{"compound": "Y₃AsS₂", "space_group": "P3̄m1, no. 164", "system": "on the lattice of Sc3AsS2", "method": "DFT (r2SCAN)", "(ρλ)_c [10⁻¹⁶ Ω m²]": 17.46}
{"compound": "Rb₂HgO₂", "space_group": "I4/mmm, no. 139", "system": "-2% biaxial strain in the (110) plane", "method": "DFT-LDA", "calculated Eg (direct) [eV]": 2.103}